Computed values

* SiGe2 in P3m1: rev-vdW-DF2 computed widest gap near the Fermi level 0.379 eV, computed gap between filled and empty levels 0.379 eV